CH2C(O)CHCCH(a) → CH2C(O)CHCC(a) + H(a) on the Al-terminated (100) face of NiAl; rev-vdW-DF2 (remark: this method missed its lab check); intrinsic activation energy of the surface step, from the adsorbed reactant 1.32 eV
the reaction MoO2F2* → MoOF2* + O* on Mo(110) precovered with 14.3 Zn per nm², 1.12 nm² cell; rev-vdW-DF2 (remark: this method missed its lab check on clean surfaces' barriers; the barrier may be too high, as the path starts above the reactants' lowest state); intrinsic activation energy of the surface step, from the adsorbed reactant 1.49 eV; TS energy vs. gas-phase reactant 0.37 eV